First-principles data

We ran r2SCAN on CuGaI4 in I-4 and found that its formation energy per atom is -0.48 eV/atom.
When TlFe(CO3)(SeO3) in R-3 is calculated with r2SCAN+U+rVV10, the atomic volume is 13.8 Å³ per atom.
When Ba2Sr2Ni7GaV8O32 in P1 is calculated with r2SCAN+U, the magnetic moment per atom is 0.00 μ_B/atom.
When Zn3As2S2 in I41/amd is calculated with r2SCAN+rVV10, the D_calc is 4.69 g cm⁻³, the E_compound − E_competing phases is 62 meV atom⁻¹, the E_coh is 3.05 eV/atom and the N(EF) is 0.15 per eV per atom.
We ran r2SCAN+U on CuMg4O5 in C2/m and found that its theoretical minimum direct band gap is 1.76 eV.
When Ni3Ga2Te2 in R-3m is calculated with r2SCAN, the formation energy per atom is -0.26 eV/atom.
We ran r2SCAN with the RPA's correction on TaNiPd2 in I4/mmm and found that its mean formation energy of a set of vacancies (RPA-corrected) is 2.13 eV.
We ran r2SCAN, harmonic on ordered In0.5GaAl0.5O3 in P21/m and found that its min ω_opt(Γ) (r2SCAN, < 0 if imaginary) is 62 cm^-1, its ω_max(Γ) (r2SCAN, no LO-TO splitting) is 858 cm^-1, its min. cell-doubling phonon freq. (r2SCAN, imaginary as negative) is 37 cm^-1, its r²SCAN minimum phonon frequency (negative if imaginary, otherwise set to 0) is 0 cm^-1, its highest phonon frequency calculated with r2SCAN is 873 cm^-1 and its r²SCAN mean phonon frequency is 399 cm^-1.